Relaxed structures from a DFT study of the reaction O-H* + AlMe3 → O-AlMe2* + CH4 (first ligand exchange) on GaAs(110), with one OH on each top Ga and one H on each top As

They can include metastable forms and reference structures, such as a clean host or a free molecule. Learned potentials proposed many of the starting structures, and made any amorphous part.

A slab (AlAs30C3Ga30H33O12), relaxed in r2SCAN+rVV10 with the first 42 atoms held:
109
Lattice="11.9803 0 0 0 11.2952 0 0 0 27.5" pbc="T T F"
H 0.693 4.458 6.005
H 4.683 4.457 6.003
H 8.671 4.458 6
H 0.688 10.106 6.002
H 4.677 10.106 6
H 8.676 10.107 6.001
O 3.862 4.509 6.504
O 7.853 4.507 6.505
O 11.853 4.505 6.507
O 3.858 10.156 6.505
O 7.857 10.155 6.505
O 11.848 10.156 6.504
H 2.028 2.266 6.864
H 6.022 2.264 6.863
H 10.014 2.266 6.864
H 2.027 7.912 6.863
H 6.022 7.912 6.863
H 10.016 7.911 6.863
Ga 0.007 5.607 7.942
Ga 4 5.609 7.94
Ga 7.993 5.608 7.94
Ga 0.006 11.257 7.94
Ga 3.999 11.257 7.94
Ga 7.994 11.256 7.94
As 2.003 1.36 8.065
As 5.997 1.359 8.065
As 9.991 1.36 8.066
As 2.004 7.007 8.065
As 5.997 7.007 8.065
As 9.991 7.006 8.065
Ga 1.995 2.848 10.015
Ga 5.989 2.847 10.014
Ga 9.982 2.848 10.015
As 0 4.254 9.992
As 3.993 4.253 9.988
As 7.986 4.253 9.988
Ga 1.995 8.495 10.015
Ga 5.989 8.495 10.014
Ga 9.983 8.493 10.014
As -0.001 9.901 9.988
As 3.993 9.901 9.988
As 7.987 9.9 9.988
Ga 3.996 0.003 11.994
Ga 11.973 0.005 11.984
As 1.996 1.411 12.003
As 5.994 1.413 11.975
As 9.98 1.416 11.999
Ga 0.003 5.63 12.013
Ga 3.975 5.658 11.986
Ga 8.002 5.672 11.973
As 1.988 7.074 11.994
As 5.985 7.062 11.999
As 9.999 7.068 11.997
Ga 7.99 11.286 11.998
Ga 5.993 2.935 13.873
Ga 1.997 2.805 14.015
Ga 9.98 2.82 14.001
As 0.003 4.227 14.026
As 3.964 4.265 13.987
As 8.014 4.272 13.957
Ga 1.989 8.523 13.963
Ga 5.987 8.46 14.005
Ga 9.994 8.463 14.005
As 4.01 9.904 14.011
As 7.987 9.871 14
As 11.966 9.904 13.979
As 6.031 1.509 15.805
As 1.999 7.053 15.896
Ga 4.102 0.06 15.988
As 2.001 1.295 15.994
As 9.983 1.322 15.968
Ga 8.007 5.558 16.029
As 5.991 6.948 15.952
As 10.003 6.969 15.963
Ga 7.929 11.287 15.988
Ga 0.05 5.597 16.074
Ga 3.948 5.604 16.051
Ga 11.968 11.173 16.067
H 6.063 2.384 17.025
H 2.001 7.946 17.106
H 10.009 7.896 17.148
H 2.021 2.223 17.176
H 9.963 2.244 17.157
H 6.012 7.838 17.164
O 7.932 4.301 17.337
O 11.789 9.903 17.334
O 7.392 10.129 17.315
H 5.563 10.153 17.418
O 0.148 4.484 17.493
O 3.546 4.53 17.457
O 4.587 10.307 17.471
H 1.05 4.468 17.841
H 4.29 4.216 17.981
H 0.339 10.064 18.127
H 8.343 4.576 18.162
H 7.727 10.311 18.199
H 4.08 2.042 18.626
H 1.681 11.209 18.919
H 1.998 9.453 19.038
H 5.694 1.68 19.252
Al 4.214 10.802 19.279
C 4.628 1.453 19.372
C 2.267 10.439 19.439
H 5.44 8.582 19.874
H 6.491 9.948 20.239
H 4.334 1.856 20.348
C 5.448 9.608 20.262
H 1.935 10.456 20.481
H 5.185 9.533 21.323

A slab (AlAs30C3Ga30H33O12), relaxed in r2SCAN+rVV10 with the first 42 atoms held:
109
Lattice="11.9803 0 0 0 11.2952 0 0 0 27.5" pbc="T T F"
H 0.693 4.458 6.005
H 4.683 4.457 6.003
H 8.671 4.458 6
H 0.688 10.106 6.002
H 4.677 10.106 6
H 8.676 10.107 6.001
O 3.862 4.509 6.504
O 7.853 4.507 6.505
O 11.853 4.505 6.507
O 3.858 10.156 6.505
O 7.857 10.155 6.505
O 11.848 10.156 6.504
H 2.028 2.266 6.864
H 6.022 2.264 6.863
H 10.014 2.266 6.864
H 2.027 7.912 6.863
H 6.022 7.912 6.863
H 10.016 7.911 6.863
Ga 0.007 5.607 7.942
Ga 4 5.609 7.94
Ga 7.993 5.608 7.94
Ga 0.006 11.257 7.94
Ga 3.999 11.257 7.94
Ga 7.994 11.256 7.94
As 2.003 1.36 8.065
As 5.997 1.359 8.065
As 9.991 1.36 8.066
As 2.004 7.007 8.065
As 5.997 7.007 8.065
As 9.991 7.006 8.065
Ga 1.995 2.848 10.015
Ga 5.989 2.847 10.014
Ga 9.982 2.848 10.015
As 0 4.254 9.992
As 3.993 4.253 9.988
As 7.986 4.253 9.988
Ga 1.995 8.495 10.015
Ga 5.989 8.495 10.014
Ga 9.983 8.493 10.014
As -0.001 9.901 9.988
As 3.993 9.901 9.988
As 7.987 9.9 9.988
Ga 3.996 0.004 11.991
Ga 7.986 0 11.996
Ga 11.976 0.008 11.982
As 1.998 1.413 12.003
As 5.99 1.421 11.986
As 9.981 1.416 11.997
Ga 0.002 5.628 12.013
Ga 3.975 5.657 11.99
Ga 7.999 5.665 11.976
As 1.986 7.069 11.991
As 5.987 7.059 11.992
As 9.995 7.067 11.997
Ga 5.983 2.927 13.905
Ga 2.003 2.8 14.018
Ga 9.977 2.821 13.997
As 0.004 4.221 14.026
As 3.959 4.269 13.997
As 8.009 4.264 13.962
Ga 1.985 8.508 13.964
Ga 5.994 8.461 13.991
Ga 9.988 8.485 13.989
As 4.007 9.889 13.992
As 7.981 9.889 14.001
As 11.972 9.907 13.976
As 6.007 1.497 15.849
As 2 7.043 15.906
As 6.014 6.952 15.926
As 10.001 7 15.939
Ga 7.929 0.004 15.997
As 2.02 1.28 15.995
As 9.984 1.33 15.964
Ga 8.026 5.566 16.026
Ga 4.103 11.293 15.993
Ga 0.029 5.613 16.056
Ga 3.98 5.608 16.054
Ga 11.969 11.184 16.056
H 9.973 2.255 17.149
H 5.992 2.376 17.069
H 6.044 7.849 17.127
H 10.012 7.918 17.131
H 1.953 7.966 17.094
H 2.065 2.203 17.182
O 11.827 9.921 17.336
H 5.644 10.112 17.333
O 7.427 10.133 17.331
O 8.024 4.336 17.357
O 3.789 4.415 17.407
O 4.652 10.143 17.378
O 0.003 4.509 17.491
H 0.869 4.459 17.91
H 8.608 4.573 18.085
H 0.321 10.149 18.147
H 4.077 4.786 18.249
H 7.607 10.435 18.229
H 3.696 7.22 18.6
H 2.07 11.166 18.703
Al 4.218 9.72 19.187
H 5.334 7.323 19.262
C 4.322 7.736 19.34
H 1.651 9.557 19.344
C 2.36 10.39 19.422
H 5.871 0.374 19.72
H 6.598 10.128 20.19
C 5.655 10.687 20.158
H 3.943 7.431 20.323
H 2.215 10.826 20.415
H 5.393 10.877 21.204

A slab (AlAs30C3Ga30H33O12), relaxed in r2SCAN+rVV10 with the first 42 atoms held:
109
Lattice="11.9803 0 0 0 11.2952 0 0 0 27.5" pbc="T T F"
H 0.693 4.458 6.005
H 4.682 4.457 6.003
H 8.671 4.458 6
H 0.688 10.106 6.002
H 4.677 10.106 6
H 8.676 10.107 6.001
O 3.862 4.509 6.504
O 7.853 4.507 6.505
O 11.853 4.505 6.507
O 3.858 10.156 6.504
O 7.857 10.155 6.505
O 11.848 10.156 6.504
H 2.028 2.266 6.864
H 6.022 2.264 6.863
H 10.014 2.266 6.864
H 2.027 7.912 6.863
H 6.022 7.912 6.863
H 10.016 7.911 6.863
Ga 0.007 5.608 7.942
Ga 4 5.609 7.94
Ga 7.993 5.608 7.94
Ga 0.006 11.257 7.94
Ga 3.999 11.257 7.94
Ga 7.994 11.256 7.94
As 2.003 1.36 8.065
As 5.998 1.359 8.064
As 9.991 1.36 8.066
As 2.004 7.007 8.065
As 5.997 7.007 8.065
As 9.991 7.006 8.065
Ga 1.995 2.848 10.015
Ga 5.989 2.847 10.014
Ga 9.982 2.848 10.015
As 0 4.254 9.992
As 3.993 4.253 9.988
As 7.986 4.253 9.988
Ga 1.995 8.494 10.015
Ga 5.989 8.495 10.014
Ga 9.983 8.494 10.014
As -0.001 9.901 9.988
As 3.993 9.901 9.988
As 7.987 9.9 9.988
Ga 3.995 0.002 11.995
Ga 11.973 0.006 11.983
As 1.996 1.412 12.003
As 5.993 1.413 11.975
As 9.98 1.416 11.999
Ga 0.003 5.63 12.013
Ga 3.975 5.658 11.987
Ga 8.001 5.673 11.972
As 1.988 7.074 11.995
As 5.984 7.062 11.999
As 9.998 7.068 11.996
Ga 7.99 11.287 11.997
Ga 5.99 2.935 13.874
Ga 1.996 2.804 14.016
Ga 9.978 2.822 13.999
As 0.003 4.227 14.026
As 3.962 4.267 13.988
As 8.012 4.272 13.955
Ga 1.988 8.522 13.965
Ga 5.987 8.462 14.005
Ga 9.993 8.463 14.004
As 4.009 9.903 14.012
As 7.987 9.872 13.999
As 11.966 9.904 13.977
As 6.027 1.508 15.805
As 1.997 7.051 15.899
Ga 4.1 0.056 15.989
As 1.999 1.294 15.994
As 9.981 1.327 15.966
Ga 8.006 5.558 16.027
As 5.991 6.949 15.954
As 10 6.97 15.961
Ga 7.928 11.291 15.985
Ga 0.047 5.596 16.074
Ga 3.95 5.605 16.054
Ga 11.963 11.175 16.063
H 6.058 2.385 17.023
H 1.996 7.946 17.108
H 10.006 7.898 17.145
H 2.023 2.223 17.176
H 9.962 2.25 17.153
H 6.013 7.84 17.166
O 7.935 4.294 17.329
O 11.776 9.899 17.324
O 7.396 10.136 17.317
H 5.562 10.155 17.423
O 0.133 4.48 17.491
O 3.553 4.527 17.458
O 4.585 10.305 17.474
H 1.026 4.474 17.861
H 4.299 4.212 17.979
H 0.306 10.071 18.128
H 8.306 4.579 18.169
H 7.731 10.328 18.199
H 4.123 2.035 18.65
H 1.684 11.251 18.866
H 1.967 9.494 19.031
H 5.737 1.636 19.251
Al 4.201 10.794 19.284
C 4.668 1.431 19.388
C 2.244 10.483 19.415
H 5.212 8.505 19.976
H 6.44 9.752 20.15
C 5.37 9.548 20.276
H 4.4 1.839 20.369
H 1.893 10.53 20.451
H 5.186 9.588 21.355

A slab (AlAs30C2Ga30H29O12), relaxed in r2SCAN+rVV10 with the first 42 atoms held:
104
Lattice="11.9803 0 0 0 11.2952 0 0 0 27.5" pbc="T T F"
H 0.693 4.458 6.005
H 4.683 4.457 6.003
H 8.671 4.458 6
H 0.688 10.106 6.002
H 4.677 10.106 6
H 8.676 10.107 6.001
O 3.862 4.509 6.504
O 7.853 4.507 6.505
O 11.853 4.505 6.507
O 3.858 10.156 6.504
O 7.857 10.155 6.505
O 11.848 10.156 6.504
H 2.028 2.266 6.864
H 6.022 2.264 6.863
H 10.014 2.266 6.864
H 2.027 7.912 6.863
H 6.022 7.912 6.863
H 10.016 7.911 6.863
Ga 0.007 5.607 7.942
Ga 4 5.609 7.94
Ga 7.993 5.608 7.94
Ga 0.006 11.257 7.94
Ga 3.999 11.257 7.94
Ga 7.994 11.256 7.94
As 2.003 1.36 8.065
As 5.997 1.359 8.065
As 9.991 1.36 8.066
As 2.004 7.007 8.065
As 5.997 7.007 8.065
As 9.991 7.006 8.065
Ga 1.995 2.848 10.015
Ga 5.989 2.847 10.014
Ga 9.982 2.848 10.015
As 0 4.254 9.992
As 3.993 4.253 9.988
As 7.986 4.253 9.988
Ga 1.995 8.495 10.015
Ga 5.989 8.495 10.014
Ga 9.983 8.493 10.014
As -0.001 9.901 9.988
As 3.993 9.901 9.988
As 7.987 9.9 9.988
Ga 0.004 0.003 11.99
Ga 7.983 0.008 11.989
As 1.998 1.412 12
As 5.983 1.412 11.976
As 9.984 1.415 11.998
Ga 0.008 5.632 12.012
Ga 3.977 5.661 11.981
Ga 7.997 5.666 11.981
As 1.988 7.071 11.999
As 5.988 7.063 11.991
As 9.995 7.068 11.992
Ga 3.985 11.282 12.006
Ga 6 2.915 13.89
Ga 2.007 2.783 14.023
Ga 9.982 2.842 13.983
As 0.017 4.221 14.02
As 3.969 4.245 13.962
As 8.009 4.282 13.983
Ga 1.998 8.469 14.006
Ga 5.971 8.479 13.981
Ga 9.986 8.519 13.956
As 0.01 9.898 13.992
As 3.987 9.894 14.022
As 7.968 9.901 13.999
As 5.952 1.495 15.834
Ga 7.904 0.09 15.943
As 9.99 1.346 15.943
As 5.969 6.976 15.916
As 9.978 7.041 15.888
As 2.045 1.279 16
Ga 3.987 5.552 16.015
Ga 7.998 5.626 16.043
As 1.983 6.959 15.957
Ga 0.011 11.215 16.048
Ga 11.933 5.588 16.064
Ga 4.105 11.194 16.116
H 6 2.401 17.029
H 9.95 2.265 17.134
H 5.904 7.888 17.109
H 10.03 7.939 17.096
H 2.001 2.224 17.172
H 2.006 7.873 17.153
O 4.112 4.325 17.349
O 11.827 9.985 17.378
O 4.594 10.107 17.427
O 8.306 4.542 17.467
O 11.81 4.497 17.501
O 7.513 10.348 17.481
H 10.908 4.497 17.844
H 8.232 9.81 17.828
H 7.525 4.376 18.005
H 3.776 4.642 18.192
H 0.228 10.269 18.214
Al 5.909 10.339 18.568
H 5.074 1.467 19.104
H 6.643 7.874 19.206
H 6.82 1.375 19.305
C 5.887 0.817 19.446
C 6.257 8.765 19.712
H 5.338 8.452 20.22
H 5.759 0.708 20.529
H 6.974 9.007 20.504

A slab (AlAs30C2Ga30H29O12), relaxed in r2SCAN+rVV10 with the first 42 atoms held:
104
Lattice="11.9803 0 0 0 11.2952 0 0 0 27.5" pbc="T T F"
H 0.693 4.458 6.005
H 4.683 4.457 6.003
H 8.671 4.458 6
H 0.688 10.106 6.002
H 4.677 10.106 6
H 8.676 10.107 6.001
O 3.862 4.509 6.504
O 7.853 4.507 6.505
O 11.853 4.505 6.507
O 3.858 10.156 6.504
O 7.857 10.155 6.505
O 11.848 10.156 6.504
H 2.028 2.266 6.864
H 6.022 2.264 6.863
H 10.014 2.266 6.864
H 2.027 7.912 6.863
H 6.022 7.912 6.863
H 10.016 7.911 6.863
Ga 0.007 5.607 7.942
Ga 4 5.609 7.94
Ga 7.993 5.608 7.94
Ga 0.006 11.257 7.94
Ga 3.999 11.257 7.94
Ga 7.994 11.256 7.94
As 2.003 1.36 8.065
As 5.997 1.359 8.065
As 9.991 1.36 8.066
As 2.004 7.007 8.065
As 5.997 7.007 8.065
As 9.991 7.006 8.065
Ga 1.995 2.848 10.015
Ga 5.989 2.847 10.014
Ga 9.982 2.848 10.015
As 0 4.254 9.992
As 3.993 4.253 9.988
As 7.986 4.253 9.988
Ga 1.995 8.495 10.015
Ga 5.989 8.495 10.014
Ga 9.983 8.493 10.014
As -0.001 9.901 9.988
As 3.993 9.901 9.988
As 7.987 9.9 9.988
Ga 3.991 -0.001 11.994
Ga 11.976 0.002 11.99
As 1.995 1.41 12
As 5.991 1.411 11.977
As 9.982 1.415 11.998
Ga 0.007 5.633 12.011
Ga 3.977 5.66 11.983
Ga 7.996 5.67 11.976
As 1.988 7.073 11.994
As 5.986 7.065 11.994
As 9.995 7.068 11.999
Ga 7.988 11.29 12
Ga 5.992 2.916 13.889
Ga 2.01 2.787 14.02
Ga 9.985 2.842 13.982
As 0.02 4.224 14.02
As 3.967 4.256 13.973
As 8.006 4.272 13.964
Ga 2.004 8.512 13.968
Ga 5.961 8.476 13.99
Ga 9.986 8.478 13.997
As 3.997 9.917 14.006
As 7.975 9.881 14.016
As 11.972 9.896 13.992
As 5.957 1.505 15.839
Ga 7.907 0.097 15.94
As 9.994 1.355 15.945
As 2.015 7.031 15.907
As 5.986 6.967 15.926
As 10.001 6.968 15.941
As 2.048 1.273 15.993
Ga 3.979 5.588 16.029
Ga 7.99 5.572 16.035
Ga 0.008 11.214 16.046
Ga 0.049 5.597 16.06
Ga 4.111 11.199 16.11
H 6.082 2.41 17.032
H 9.966 2.28 17.131
H 2.027 7.927 17.116
H 5.933 7.866 17.129
H 10.039 7.88 17.141
H 2.017 2.211 17.171
O 7.904 4.353 17.376
O 3.729 4.46 17.431
O 11.814 9.981 17.373
O 4.6 10.09 17.4
O 0.039 4.507 17.505
O 7.521 10.369 17.487
H 8.234 9.811 17.816
H 0.908 4.475 17.92
H 4.483 4.41 18.027
H 8.446 4.577 18.138
H 0.204 10.265 18.214
Al 5.906 10.307 18.554
H 5.007 1.392 19.127
H 7.035 8.016 19.223
H 6.753 1.359 19.334
C 5.841 0.766 19.466
C 6.263 8.683 19.628
H 5.362 8.07 19.735
H 5.71 0.643 20.546
H 6.585 8.941 20.643

A slab (AlAs30C2Ga30H29O12), relaxed in r2SCAN+rVV10 with the first 42 atoms held:
104
Lattice="11.9803 0 0 0 11.2952 0 0 0 27.5" pbc="T T F"
H 0.693 4.458 6.005
H 4.683 4.457 6.003
H 8.671 4.458 6
H 0.688 10.106 6.002
H 4.677 10.106 6
H 8.676 10.107 6.001
O 3.862 4.509 6.504
O 7.853 4.507 6.505
O 11.853 4.505 6.507
O 3.858 10.156 6.504
O 7.857 10.155 6.505
O 11.848 10.156 6.504
H 2.028 2.266 6.864
H 6.022 2.264 6.863
H 10.014 2.266 6.864
H 2.027 7.912 6.863
H 6.022 7.912 6.863
H 10.016 7.911 6.863
Ga 0.007 5.607 7.942
Ga 4 5.609 7.94
Ga 7.993 5.608 7.94
Ga 0.006 11.257 7.94
Ga 3.999 11.257 7.94
Ga 7.994 11.256 7.94
As 2.003 1.36 8.065
As 5.997 1.359 8.065
As 9.991 1.36 8.066
As 2.004 7.007 8.065
As 5.997 7.007 8.065
As 9.991 7.006 8.065
Ga 1.995 2.848 10.015
Ga 5.989 2.847 10.014
Ga 9.982 2.848 10.015
As 0 4.254 9.992
As 3.993 4.253 9.988
As 7.986 4.253 9.988
Ga 1.995 8.495 10.015
Ga 5.989 8.495 10.014
Ga 9.983 8.493 10.014
As -0.001 9.901 9.988
As 3.993 9.901 9.988
As 7.987 9.9 9.988
Ga 3.995 0.006 11.99
Ga 11.975 0.002 11.99
As 1.995 1.414 11.998
As 5.995 1.411 11.976
As 9.982 1.412 12
Ga 11.971 5.632 12.012
Ga 3.982 5.666 11.981
Ga 8.001 5.663 11.979
As 1.984 7.068 11.993
As 5.991 7.064 11.993
As 9.991 7.072 11.999
Ga 7.993 11.284 12.004
Ga 5.98 2.916 13.888
Ga 1.997 2.841 13.983
Ga 9.972 2.785 14.022
As 8.011 4.246 13.959
As 11.962 4.223 14.021
As 3.97 4.281 13.982
Ga 1.992 8.515 13.96
Ga 6.011 8.477 13.988
Ga 9.977 8.476 14.002
As 4.011 9.896 13.999
As 7.99 9.9 14.021
As 11.971 9.897 13.991
As 6.028 1.498 15.834
Ga 4.078 0.09 15.938
As 1.991 1.346 15.942
As 2.001 7.032 15.894
As 6.011 6.97 15.923
As 9.937 1.283 15.999
Ga 3.985 5.619 16.047
Ga 7.999 5.551 16.015
As 9.992 6.969 15.951
Ga 11.969 11.214 16.047
Ga 0.034 5.593 16.063
Ga 7.879 11.199 16.118
H 5.963 2.402 17.03
H 2.043 2.265 17.133
H 1.948 7.93 17.103
H 6.073 7.871 17.123
H 9.966 7.88 17.149
H 9.99 2.226 17.172
O 7.895 4.316 17.342
O 0.149 9.977 17.371
O 7.396 10.1 17.417
O 0.1 4.5 17.503
O 3.694 4.528 17.469
O 4.47 10.355 17.478
H 3.763 9.785 17.798
H 0.982 4.501 17.893
H 4.471 4.394 18.021
H 8.32 4.588 18.161
H 11.767 10.266 18.214
Al 6.075 10.28 18.559
H 6.755 1.463 19.067
H 4.921 7.987 19.203
C 6.115 0.705 19.532
H 5.121 1.154 19.648
C 5.719 8.63 19.596
H 6.612 7.997 19.662
H 6.503 0.56 20.546
H 5.435 8.871 20.626

A slab (AlAs30C2Ga30H29O12), relaxed in r2SCAN+rVV10 with the first 42 atoms held:
104
Lattice="11.9803 0 0 0 11.2952 0 0 0 27.5" pbc="T T F"
H 0.693 4.458 6.005
H 4.682 4.457 6.003
H 8.671 4.458 6
H 0.688 10.106 6.002
H 4.677 10.106 6
H 8.676 10.107 6.001
O 3.862 4.509 6.504
O 7.853 4.507 6.505
O 11.853 4.505 6.507
O 3.858 10.156 6.504
O 7.857 10.155 6.505
O 11.848 10.156 6.504
H 2.028 2.266 6.864
H 6.022 2.264 6.863
H 10.014 2.266 6.864
H 2.027 7.912 6.863
H 6.022 7.912 6.863
H 10.016 7.911 6.863
Ga 0.007 5.608 7.942
Ga 4 5.609 7.94
Ga 7.993 5.608 7.94
Ga 0.006 11.257 7.94
Ga 3.999 11.257 7.94
Ga 7.994 11.256 7.94
As 2.003 1.36 8.065
As 5.998 1.359 8.064
As 9.991 1.36 8.066
As 2.004 7.007 8.065
As 5.997 7.007 8.065
As 9.991 7.006 8.065
Ga 1.995 2.848 10.015
Ga 5.989 2.847 10.014
Ga 9.982 2.848 10.015
As 0 4.254 9.992
As 3.993 4.253 9.988
As 7.986 4.253 9.988
Ga 1.995 8.494 10.015
Ga 5.989 8.495 10.014
Ga 9.983 8.494 10.014
As -0.001 9.901 9.988
As 3.993 9.901 9.988
As 7.987 9.9 9.988
Ga 3.994 0.006 11.99
Ga 11.975 0.002 11.99
As 1.995 1.416 11.999
As 5.994 1.411 11.976
As 9.982 1.412 12
Ga 11.97 5.632 12.012
Ga 3.982 5.667 11.981
Ga 8.001 5.663 11.979
As 1.984 7.068 11.993
As 5.991 7.064 11.993
As 9.991 7.072 11.999
Ga 7.993 11.284 12.004
Ga 5.979 2.917 13.887
Ga 1.998 2.844 13.983
Ga 9.972 2.784 14.022
As 8.011 4.246 13.957
As 11.962 4.223 14.021
As 3.971 4.284 13.984
Ga 1.992 8.514 13.961
Ga 6.011 8.479 13.986
Ga 9.978 8.474 14.003
As 4.01 9.896 13.998
As 7.991 9.899 14.021
As 11.971 9.897 13.992
As 6.027 1.497 15.83
Ga 4.074 0.092 15.936
As 1.989 1.348 15.942
As 1.999 7.032 15.896
As 6.012 6.974 15.922
As 9.935 1.282 16
Ga 7.995 5.55 16.013
Ga 3.985 5.623 16.049
As 9.991 6.966 15.952
Ga 11.968 11.215 16.047
Ga 0.033 5.591 16.063
Ga 7.875 11.198 16.117
H 5.972 2.401 17.027
H 2.042 2.266 17.132
H 1.945 7.931 17.104
H 6.082 7.879 17.12
H 9.966 7.878 17.149
H 9.989 2.228 17.17
O 7.887 4.31 17.335
O 0.15 9.979 17.372
O 7.386 10.107 17.423
O 0.103 4.496 17.502
O 3.694 4.543 17.48
O 4.463 10.356 17.477
H 3.758 9.785 17.798
H 0.983 4.503 17.896
H 4.488 4.353 17.99
H 8.269 4.595 18.17
H 11.783 10.276 18.218
Al 6.066 10.325 18.561
H 6.879 1.461 19.092
H 5.056 7.968 19.199
H 5.144 1.335 19.358
C 6.092 0.793 19.458
C 5.711 8.718 19.659
H 6.641 8.195 19.908
H 6.263 0.679 20.535
H 5.245 8.988 20.613

A slab (AlAs30C2Ga30H29O12), relaxed in r2SCAN+rVV10 with the first 42 atoms held:
104
Lattice="11.9803 0 0 0 11.2952 0 0 0 27.5" pbc="T T F"
H 0.693 4.458 6.005
H 4.682 4.457 6.003
H 8.671 4.458 6
H 0.688 10.106 6.002
H 4.677 10.106 6
H 8.676 10.107 6.001
O 3.862 4.509 6.504
O 7.853 4.507 6.505
O 11.853 4.505 6.507
O 3.858 10.156 6.504
O 7.857 10.155 6.505
O 11.848 10.156 6.504
H 2.028 2.266 6.864
H 6.022 2.264 6.863
H 10.014 2.266 6.864
H 2.027 7.912 6.863
H 6.022 7.912 6.863
H 10.016 7.911 6.863
Ga 0.007 5.608 7.942
Ga 4 5.609 7.94
Ga 7.993 5.608 7.94
Ga 0.006 11.257 7.94
Ga 3.999 11.257 7.94
Ga 7.994 11.256 7.94
As 2.003 1.36 8.065
As 5.998 1.359 8.064
As 9.991 1.36 8.066
As 2.004 7.007 8.065
As 5.997 7.007 8.065
As 9.991 7.006 8.065
Ga 1.995 2.848 10.015
Ga 5.989 2.847 10.014
Ga 9.982 2.848 10.015
As 0 4.254 9.992
As 3.993 4.253 9.988
As 7.986 4.253 9.988
Ga 1.995 8.494 10.015
Ga 5.989 8.495 10.014
Ga 9.983 8.494 10.014
As -0.001 9.901 9.988
As 3.993 9.901 9.988
As 7.987 9.9 9.988
Ga 3.995 0.006 11.99
Ga 11.976 0.002 11.99
As 1.995 1.415 11.999
As 5.994 1.411 11.976
As 9.982 1.411 11.999
Ga 11.971 5.632 12.012
Ga 3.982 5.667 11.981
Ga 8.001 5.663 11.979
As 1.984 7.069 11.994
As 5.99 7.064 11.993
As 9.992 7.072 11.999
Ga 7.993 11.285 12.002
Ga 5.98 2.917 13.889
Ga 1.997 2.843 13.984
Ga 9.973 2.785 14.022
As 8.011 4.246 13.958
As 11.962 4.223 14.021
As 3.971 4.283 13.983
Ga 1.992 8.513 13.963
Ga 6.011 8.479 13.987
Ga 9.978 8.476 14.001
As 4.011 9.896 13.999
As 7.991 9.9 14.018
As 11.972 9.898 13.993
As 6.028 1.498 15.833
Ga 4.076 0.092 15.937
As 1.99 1.347 15.943
As 2.001 7.029 15.898
As 6.012 6.973 15.923
As 9.991 6.969 15.949
As 9.935 1.282 15.999
Ga 3.989 5.619 16.048
Ga 7.997 5.552 16.013
Ga 11.968 11.216 16.049
Ga 0.032 5.592 16.063
Ga 7.876 11.198 16.113
H 5.972 2.399 17.032
H 2.043 2.265 17.134
H 1.947 7.928 17.106
H 6.077 7.874 17.124
H 9.965 7.88 17.148
H 9.988 2.227 17.17
O 7.89 4.315 17.339
O 0.155 9.986 17.378
O 7.391 10.101 17.415
O 0.086 4.498 17.503
O 3.709 4.53 17.474
O 4.465 10.353 17.476
H 3.755 9.794 17.805
H 0.963 4.501 17.905
H 4.498 4.38 18.005
H 8.306 4.589 18.162
H 11.728 10.258 18.206
Al 6.072 10.307 18.556
H 6.891 1.435 19.102
H 4.978 7.995 19.214
H 5.159 1.312 19.387
C 6.106 0.766 19.471
C 5.722 8.684 19.633
H 6.635 8.095 19.772
H 6.289 0.642 20.544
H 5.366 8.944 20.636
